Sn(NMe2)4 adsorbed on bare bixbyite In2O3(111), coverage 0.56 per nm², intact
functional: rev-vdW-DF2//r2SCAN+rVV10
remark: not checked against measurements; a bond of the surface opens
adsorption energy (negative if bound): -2.49 eV

C (space group Fd-3m), Sn on C's site next to a vacancy of C, charge +1, spin 1/2, about C2h symmetry
functional: r2SCAN on HSE06 geometries
net spin on all the C atoms: 1.00 electrons
net spin on all the Sn atoms: 0.00 electrons

alpha-Al2O3 (space group R-3c, rhombohedral), Al self-interstitial (Al_i), net spin 0 μB at charge +3 and 1 μB at charge +2
functional: HSE
remark: one charge is never the lowest (negative U); such barriers missed their lab check, and real ones can be far lower
classical capture barrier from the configuration-coordinate curves (hole capture at charge +2): 2.02 eV

substitutional Ga at the Ti site 5.1 Å below the Si/Ti-terminated TiSi(210) surface, axes b < c < a
functional: r2SCAN+rVV10 on rescaled rev-vdW-DF2 geometries
remark: the same calculation in rev-vdW-DF2 missed its lab check on pure metals
substitution energy (Ga taken from gaseous GaH3 minus 3/2 H2, Ti returned to solid Ti): 2.26 eV

4H-SiC (space group P63mc, hexagonal), Si–O complex (Si_C–O_i), 4H polytype, charge +1, spin 1/2, on the quasi-cubic site of C, about C1 symmetry, nucleus: C with 4 Si at 1.86 to 1.90 Å, 3.08 Å from the atom with the most spin, mean of 2 alike
functional: DD-PBE0 on HSE06 geometries
remark: this charge is never the stable one
isotropic ¹³C hyperfine coupling a: 12.3 MHz
axial ¹³C hyperfine coupling b (A∥ = a + 2b): 2.85 MHz
net spin on the atom (in its Voronoi cell): 0.028 electrons

amorphous multicomponent oxide with In, Ga and Zn cations in a mole ratio of 3:2:1, O atom (bonded to 1 In, 1 Ga and 1 Zn; 3.71 Å from the defect) at interstitial H (charge -1; as a hydroxyl; nearest metals In at 2.6 Å, In at 2.6 Å, Ga at 2.7 Å, In at 2.7 Å and Ga at 3.0 Å)
functional: HSE06 on r2SCAN geometries
remark: such values missed their lab check; a learned potential made the glass; it may ionize in a larger cell; metals trap two of the electrons, and in HSE06 such forms are almost never as stable as charge +1; the sign means little, as η is near 1
quadrupole coupling C_Q of ¹⁷O: -3.50 MHz

α-AlF3(01-12) at its sixfold-coordinated site, ligand transfer F* + AlCl(CH3)2 → CH3* + AlFCl(CH3), which hands CH3 to a top Al atom (originally bonded to 6 F; already with 1 CH3 in place of as many F), 1.92 nm² cell
functional: rev-vdW-DF2//r2SCAN+rVV10
remark: r2SCAN+rVV10 missed its lab check on barriers; a lower path may exist
activation barrier (from the adsorbed state): 2.10 eV
transition-state energy (relative to the separated reactants): 0.23 eV
reverse barrier (from the adsorbed products): 0.53 eV

a Ge dangling bond (backed by two Ge and one O) near the interface of Al2O3 on Ge(001), 0.3 Å into the Ge from interface 2, the lower (001) face of Ge against Al2O3, total charge 0, reaction: Ge-H + H2O → Ge-OH + H2
functional: r²SCAN
remark: one path at one site in one model; not checked against measurements
energy of the initial state relative to the neutral passivated site alone and H2O in the gas: 0.20 eV
energy of the transition state relative to the neutral passivated site alone and H2O in the gas: 1.87 eV
energy of the final state relative to the neutral passivated site alone and H2O in the gas: 1.12 eV

Re (space group P63/mmc), free-standing 0.77 nm diameter [10-10] nanowire, 15 atoms per repeat
functional: r²SCAN
density of states at the Fermi level: 0.828 states/(eV atom)

HfO2 (tetragonal, P42/nmc) with [Y] = 6.25% of cation sites, compensating [V_O] = 1.56% of O sites and the dopants filling consecutive cation planes normal to the FE-phase b axis one by one, stress-free, Hf30Y2O63 cell
functional: r2SCAN+rVV10
remark: the tetragonal cell is distorted, and is tetragonal only on average; the cell is held, and may deform if free
effective polar phonon frequency: 144 cm-1

parallel bilayer of H-WTe2 on GaS with its upper layer shifted 5/6 of the cell's long diagonal from AbbA AbA stacking, sites lettered from the bottom, anions in capitals, strained to a common lattice, AbbA BcB is at 1/3
functional: r2SCAN+rVV10
remark: not checked against measurements
energy relative to AbbA BcB stacking: 34.87 meV per unit cell
interlayer spacing between the facing atomic planes: 3.759 Å
electrostatic potential step (vacuum above minus below): -11.7 mV

monoclinic HfO2, In–S complex (InHf–SO), charge 0, spin 1/2, on the O site with 3 Hf at a mean 2.08 Å, about C1 symmetry, nucleus: O with 2 Hf at 2.06 to 2.07 Å, 1 In at 2.34 Å and 1 S at 2.36 Å, 2.36 Å from the atom with the most spin
functional: PBEsol on HSE06 geometries
remark: this charge is never the stable one
isotropic ¹⁷O hyperfine coupling a: -44.0 MHz
axial ¹⁷O hyperfine coupling b (A∥ = a + 2b): -50.3 MHz
quadrupole coupling eQVzz/h of ¹⁷O: -4.14 MHz
net spin on the atom (in its Voronoi cell): 0.319 electrons

HfZrO4 (space group Pc, monoclinic), Sr–Y complex (SrHf–YHf), polar orthorhombic phase, Hf and Zr in alternate (001) planes, charge 0, spin 1/2, about C1 symmetry, nucleus: O with 2 Zr at 2.11 to 2.13 Å, 1 O at 2.30 Å and 1 Sr at 2.45 Å, with the most spin
functional: HSE
remark: a lower, rearranged state exists
isotropic ¹⁷O hyperfine coupling a: -51.7 MHz
axial ¹⁷O hyperfine coupling b (A∥ = a + 2b): -107 MHz
quadrupole coupling eQVzz/h of ¹⁷O: -11.8 MHz
field-gradient asymmetry η: 0.19
net spin on the atom (in its Voronoi cell): 0.691 electrons
net s spin on the atom (in its PAW sphere): 0.011 electrons

Si(100)-(2×1), with one H on each dimer atom, etch step H2O2(g) → H2O (near the surface, with no covalent bond to it) + O (on the site's neighbour Si and a further Si), with the surface's Si-Si parted (the first reaction of H2O2 near the Si-Si back bond of (*Si)2(*SiH)SiH; biaxially strained by +2%), 1.23 nm² cell
functional: HSE06-D3(BJ)//r2SCAN+rVV10
remark: r2SCAN+rVV10 missed its lab check on barriers; another bond may react more easily
activation barrier (from the adsorbed state): 1.10 eV
transition-state energy (relative to the separated reactants): 0.83 eV
reverse barrier: 5.80 eV
overall barrier (largest rise from any state to a later one): 1.10 eV

shorted Hf0.5Zr0.5O2 FeCAP (Pca21 phase, (001) orientation) with RuAl(110) on both sides, 8 cation planes thick, ordered alloy, CsCl-type RuAl strained to fit the film, abrupt single-domain model, polarization counted from cubic fluorite, with 1/2 O added for each outermost cation at its top interface, polarized toward the top interface
functional: spin-polarized r2SCAN+rVV10 on geometries relaxed without spin
remark: the same calculation in HSE06 missed its lab check
electron barrier (interface that the polarization points away from): 1.60 eV
electron barrier (interface that the polarization points toward): 1.64 eV
hole barrier (interface that the polarization points away from): 3.01 eV
hole barrier (interface that the polarization points toward): 2.97 eV

amorphous In-Zn-O with In:Zn = 5:1, O atom (neighbours Zn at 1.88 Å (which has 4 O), In at 2.02 Å (5 O), In at 2.08 Å (6 O); 3.49 Å from the defect) at an O vacancy (charge +2; the missing O was bonded to 4 In; nearest metals In at 2.3 Å, In at 2.7 Å, In at 2.7 Å, In at 2.9 Å and In at 3.5 Å)
functional: r2SCAN with half a core hole
remark: such values missed their lab check; a learned potential made the glass; includes a lasting rearrangement of the glass
shift of the onset of the O K-edge absorption (relative to the same atom without the defect): -0.16 eV
shift of the centroid of the O K-edge absorption (relative to the same atom without the defect): 0.11 eV

added titanium atom in amorphous SiOₓ at x = 1.5, mean over cells' lowest sites
functional: r2SCAN+rVV10 on r2SCAN geometries
remark: not checked against measurements; the glass is a bond-switching model; charge or spin leaves the guest in some cells
transition level above valence band (+2/+1): 0.69 eV
transition level above valence band (+1/0): 1.61 eV

amorphous multicomponent oxide with In, Ga and Zn cations in a mole ratio of 1:4:1, Zn atom (bonded to 4 O; 3.80 Å from the defect) at an O vacancy holding two H (charge +2; as one H on metal and a hydroxyl; the missing O was bonded to 3 Ga; nearest metals Ga at 1.5 Å, Zn at 2.9 Å, Ga at 3.0 Å, Ga at 3.0 Å and Ga at 3.0 Å)
functional: LAK on r2SCAN geometries
remark: such values missed their lab check; a learned potential made the glass; includes a lasting rearrangement of the glass
quadrupole coupling C_Q of ⁶⁷Zn: -21.0 MHz

V_Ga close to the interface of Al2O3 on the Ga-terminated (001) face of GaAs, 0.1 Å into the GaAs from interface 1, the upper cation-terminated (001) face of GaAs against Al2O3, at a site bonded to 2 As + 3 O, Fermi level at the VBM of GaAs, against α-Ga
functional: HSE
remark: one site in one model; includes a wider rearrangement of the stack; a hybrid's energy for a metal is a doubtful reference; not checked against measurements
formation energy (charge -1): 3.08 eV

clean Cu(111), O atom (bonded to C and Ti, and to Cu of the surface; one of 2 alike) of intact adsorbed Ti(OMe)4, coverage 1.14 per nm²
functional: RPBE ΔSCF on r2SCAN+rVV10 geometries
remark: not checked against measurements
core-level O 1s binding-energy shift (relative to O bonded to C and Ti in gaseous Ti(OMe)4, after adding the adsorbate-free surface's work function): -0.58 eV

polar Pca2₁ phase of Hf0.5Zr0.5O2 with 6.25 cat.% Ca and 12.5 cat.% Ta, stress-free, one quasi-random Hf13Zr13Ta4Ca2O64 cell
functional: GGA-PBEsol
remark: not checked against measurements
Hill bulk modulus: 201 GPa
Hill shear modulus: 101 GPa

gas-phase dissociative electron attachment e⁻ + Co(CO)2(NO)(NCMe) → Co(CO)2(NCMe) + NO⁻, NCMe: acetonitrile
functional: ωB97M-V//ωB97X-D3(BJ)
remark: not checked against measurements; spin-contaminated
thermochemical threshold energy at 0 K: 1.34 eV

clean Al(111), surface Al atom (bonded to 6 Al, and to O of the adsorbate; 0.3 Å above the adsorbate-free surface's top heavy atom) beside the adsorbed product of the step Cu(acac)2 → Cu(acac)* + acac*, coverage 0.91 per nm²
functional: r2SCAN+rVV10
remark: the product may have lower forms
shortest bond length Al-Al: 2.83 Å
longest bond length Al-Al: 2.88 Å
bond length Al-O (to the adsorbate): 1.86 Å

orthorhombic Sb2Se3 (space group Pnma), Mo on Sb's site, on the 4c site with 5 Se neighbours at a mean 2.84 Å
functional: DD-RSH-CAM
remark: this charge state isn't settled
distance from the Mo atom to its nearest neighbour, Se (charge +3): 2.25 Å
displacement of the Mo atom from the lattice site (charge +3): 0.71 Å
distance from the Mo atom to its nearest neighbour, Se (charge +2): 2.26 Å
displacement of the Mo atom from the lattice site (charge +2): 0.75 Å
distance from the Mo atom to its nearest neighbour, Se (charge 0): 2.49 Å
displacement of the Mo atom from the lattice site (charge 0): 0.24 Å

NiSi(010) (clean surface, Pnma indexing, b = shortest axis), surface Ni atom (bonded to 4 Si, and to 2 C of the adsorbate; 0.3 Å above the adsorbate-free surface's top heavy atom) beside intact adsorbed pyrrole, coverage 0.89 per nm²
functional: r2SCAN+rVV10
remark: the thin slab distorts; the surface is metastable, as it has a lower form
shortest bond length Ni-Si: 2.27 Å
longest bond length Ni-Si: 2.39 Å
shortest bond length Ni-C (to the adsorbate): 2.05 Å
longest bond length Ni-C (to the adsorbate): 2.17 Å

hydroxylated (101) face of α-cristobalite SiO2 with 4.9 OH nm⁻² present as single silanols, band of the O-H stretch of OH bonded to Hf (the 3rd highest in wavenumber of 3 such; one mode per cell) at the reacting site before the step Hf-O-H* + AlMe3 → Hf-O-AlMe2* + CH4 (earlier: HfCl4 binds at O-H and loses Cl as HCl, then H2O replaces the grafted group's Cl with OH, releasing HCl (three times)), 1.6 nm² cell
functional: GGA-PBEsol
remark: not checked against measurements
infrared intensity (per cell, field normal to the surface): 23 km/mol

Ce in place of Zn at the 180° domain wall on (21-30) in wurtzite ZnO, an IDB* with a kink every 2½ cells, whose step moves those kinks, charge +2, one defect per 89 Å² of wall
functional: PBEsol on r2SCAN+rVV10 geometries
remark: not checked against measurements; one structure has almost no gap; uncorrected for its images' field, which can attract the wall
binding energy to the wall (positive if they attract): 0.270 eV
size of its energy difference between the two domains: 0.001 eV

hexagonal La2O3 (space group P-3m1, trigonal), Co at the La position (CoLa), net spin 3 μB at charge -1 and 2 μB at charge -2, in a metastable form at charge -1
functional: r²SCAN
remark: it has rearranged away from the named sites; a real capture probably passes through an excited state; the host also self-traps holes; such barriers missed their lab check, and real ones can be far lower
classical capture barrier from the configuration-coordinate curves (hole capture at charge -2): 0.72 eV
Marcus capture barrier (hole capture at charge -2): 0.70 eV

gaseous Te(NEtMe)2, name: bis(ethylmethylamido)tellurium
functional: ωB97X-D3(BJ)
zero-point energy: 6.053 eV

outward F diffusion step at the RuAl(110) surface terminated by Al and Ru, the most weakly bound atom of an adsorbed layer of 5.3 F atoms/nm² (4 per cell), with the others left on the surface, from its most stable site up to 2.15 Å deep to that on the surface
functional: r2SCAN+rVV10 on rescaled rev-vdW-DF2 geometries
remark: not checked against measurements; the slab may have a lower magnetic state
overall barrier (without zero-point energy): 0.00 eV

Ir(111)-(2×2) with 0.25 ML of O in fcc sites, surface O atom (bonded to Ir, and to Mo of the adsorbate; 0.9 Å above the adsorbate-free surface's top heavy atom) beside reacted MoOCl4 (split into Cl3MoO (on Ir and O) and Cl (on Ir)), coverage 0.98 per nm²
functional: r2SCAN ΔSCF on r2SCAN+rVV10 geometries
remark: its lab check passed, but had no case like this; other products may be lower
core-level O 1s binding energy (from the Fermi level, calibrated to one measured line): 530.30 eV

amorphous Ga-Zn oxide (Ga:Zn = 5:1), Zn atom (bonded to 5 O at 1.95 to 2.27 Å), defect-free, quenched sample 6
functional: LAK on r2SCAN geometries
remark: such values missed their lab check; a learned potential made the glass
quadrupole coupling C_Q of ⁶⁷Zn: 32.3 MHz